DFT results

Crystal & System & Method & Remark & Result \\
\hline
hydroxylated m-ZrO2(001) (7.5 bridging OH nm⁻²) & reaction O-H* + Ta(NMe2)5 → O-Ta(NMe2)4* + HNMe2 (first ligand exchange), lateral cell area of 1.07 nm² & r²SCAN+rVV10 & not checked against measurements & adsorption energy before reaction (negative if bound) -1.18 eV; reaction energy (from the separated reactants to the separated products) -0.65 eV; reaction energy (from the separated reactants to the separated products, at the best site found) -1.72 eV; reaction energy (from the separated reactants to the adsorbed products, before desorption) -1.67 eV; desorption energy of the gaseous product 1.02 eV \\
normal Al–O bond near the Al2O3/Ge interface on the (001) face & 0.9 Å into the amorphous Al2O3 from interface 1, the upper (001) face of Ge against Al2O3, total charge 0, reaction: Al-O + HF → Al-F + H-O & r²SCAN + harmonic transition-state theory & one path at one site in one model; a route with other bond changes is lower; only H's modes are counted, with one too many at the saddle; no tunnelling; not checked against measurements & kinetic isotope effect on the forward rate, hydrogen over deuterium (at 125 °C) 1.7; kinetic isotope effect on the forward rate, hydrogen over deuterium (at 400 °C) 1.4 \\
amorphous In-Ga oxide (In:Ga = 1:5) & Ga atom (bonded to 5 O; 3.42 Å from the defect) at an O vacancy with two H 3.9 and 4.1 Å away (charge 0; as two H on metals; the missing O was bonded to 3 Ga; the metals nearest to the vacant site are Ga at 2.1 Å, Ga at 2.1 Å, Ga at 2.8 Å, Ga at 2.9 Å and Ga at 2.9 Å) & LAK on r²SCAN geometries & such values missed their lab check; a learned potential made the glass; includes a lasting rearrangement of the glass & quadrupole coupling C_Q of ⁷¹Ga -13.4 MHz \\
Ag/InAs(110) (single adatom, bare surface) & - & transition-state theory on HSE06//r²SCAN+rVV10 with r²SCAN+rVV10's prefactor & the same calculation in r2SCAN+rVV10 missed its lab check on barriers & rate per path of hopping in the easiest direction (25 °C) 6.8e+07 s⁻¹; rate per path of hopping in the easiest direction (100 °C) 5e+08 s⁻¹; rate per path of hopping in the easiest direction (250 °C) 4.9e+09 s⁻¹; rate per path of hopping in the easiest direction (400 °C) 1.8e+10 s⁻¹ \\